Relaxed structures from a DFT study of Y on Ge's site next to Y on Ge's site in GeO2 (P3121)

They can include metastable forms, forms that only their symmetry keeps from distorting, and reference structures, such as a clean host or a free molecule. Many lattices were held, and may come from another functional. Learned potentials proposed many of the starting structures, and made any amorphous part.

A supercell with the defect (40 Ge, 84 O and 2 Y atoms), relaxed in r2SCAN:
126
Lattice="-2.4936 4.3191 -11.3491 12.4682 -4.3191 0 -9.9746 -8.6383 0" pbc="T T T"
Ge 1.292 -6.391 -11.302
Ge 3.901 -1.984 -11.341
Ge -6.076 -1.87 -11.328
Ge 1.425 2.303 -11.332
O -1.558 -0.387 -11.115
O -4.368 -4.53 -10.864
O 3.221 -0.439 -10.869
O -9.19 -4.781 -10.841
O 0.715 -4.841 -10.795
O -6.709 -0.316 -10.813
O 7.315 0.48 -10.587
O -3.634 -7.136 -10.172
O 1.085 -7.638 -10.073
O -1.376 -3.076 -10.043
O -6.369 -2.934 -9.959
O 8.56 -1.661 -9.993
O 3.705 -2.99 -9.909
O 1.264 1.297 -9.908
Y -2.787 0.679 -9.792
Ge -0.343 -4.346 -9.471
Ge -10.193 -4.469 -9.433
Ge 4.717 -4.33 -9.432
Ge -5.291 -4.192 -9.392
Ge 2.277 -0.049 -9.438
O -3.945 -1.021 -9.06
Ge 7.525 -0.576 -9.139
O -1.317 -5.726 -8.991
O 3.682 -5.677 -9.005
O -6.243 -5.587 -8.913
O 1.21 -1.326 -8.92
O -1.159 2.821 -8.866
O 5.998 -1.263 -8.656
O -9.232 -3.94 -8.072
O 0.647 -3.938 -8.081
O -4.241 -3.729 -8.091
O 3.314 0.373 -8.081
O 5.656 -3.999 -7.977
O -1.689 -8.326 -7.854
O -1.815 0.409 -7.894
Ge -3.675 -2.073 -7.737
Ge -6.049 -6.709 -7.573
Ge -1.119 -6.704 -7.551
Ge 3.89 -6.709 -7.595
Ge 1.286 -2.401 -7.541
Ge 6.175 -2.454 -7.358
Ge -1.058 1.84 -7.372
O -2.042 -2.448 -7.156
O -4.365 -6.88 -7.128
O 0.572 -6.898 -7.135
O -6.928 -2.639 -7.081
O 7.916 -2.487 -7.064
O 2.936 -2.688 -7.011
O 0.612 1.641 -6.888
O 0.523 -10.211 -6.15
O -1.919 -5.996 -6.16
O 3.063 -5.996 -6.218
O -4.461 -1.567 -6.212
O -6.823 -6.144 -6.097
O 0.47 -1.724 -6.143
O 5.372 -1.837 -5.944
Ge -3.593 -6.216 -5.692
Ge 1.394 -6.212 -5.747
Ge 6.382 -6.244 -5.702
Ge -1.227 -1.897 -5.723
Ge 8.837 -1.849 -5.69
Ge -8.476 -6.303 -5.555
Ge 3.681 -2.077 -5.547
O 0.718 -4.68 -5.273
O 3.408 -9.004 -5.203
O -4.242 -4.676 -5.198
O 5.658 -4.729 -5.183
O -1.791 -8.972 -5.119
O 3.003 -0.548 -5.056
O -1.702 -0.35 -5.028
O 1.279 -7.283 -4.356
O -1.371 -3.035 -4.382
O -3.833 -7.27 -4.304
O -6.249 -2.986 -4.308
O 8.632 -2.945 -4.33
O 3.531 -3.176 -4.193
O -8.716 -7.267 -4.095
Ge 2.34 -8.577 -3.889
Ge -0.282 -4.301 -3.875
Ge -2.826 -8.589 -3.755
Ge 4.692 -4.418 -3.752
Ge -5.216 -4.299 -3.788
Ge 9.592 -4.293 -3.791
Ge 2.157 -0.057 -3.603
O 1.289 -9.938 -3.496
O -6.282 -5.587 -3.252
O -1.281 -5.634 -3.329
O 8.519 -5.552 -3.269
O 6.068 -1.241 -3.27
O 3.743 -5.785 -3.226
O 1.069 -1.208 -2.839
O 0.847 -4.003 -2.568
O 3.264 -8.387 -2.407
O -6.645 -8.273 -2.367
O -1.827 -8.202 -2.362
O 5.756 -3.95 -2.433
O -4.184 -3.92 -2.42
O 10.546 -3.755 -2.349
Ge 1.26 -10.787 -2.002
Ge 3.942 -6.861 -1.851
Ge -6.101 -6.682 -1.895
Ge -1.109 -6.659 -1.913
Ge 6.307 -2.369 -1.95
Ge -3.585 -2.349 -1.924
Ge 1.446 -2.602 -1.735
O -1.914 -2.28 -1.551
O 0.54 -7.006 -1.463
O 8.01 -2.473 -1.533
O 5.614 -7.054 -1.383
O -4.453 -6.843 -1.361
O 3.17 -2.722 -1.414
O 2.703 -11.457 -1.189
O 0.432 -9.965 -0.71
O -7.083 -6.097 -0.554
Y -0.898 -0.706 -0.604
O -4.396 -10.403 -0.473
O 8.048 -6.066 -0.482
O -1.946 -5.928 -0.542
O 3.117 -6.308 -0.43
O 0.676 -2.083 -0.271
Ge -1.207 -10.291 -0.186
Ge 1.391 -6.308 -0.068
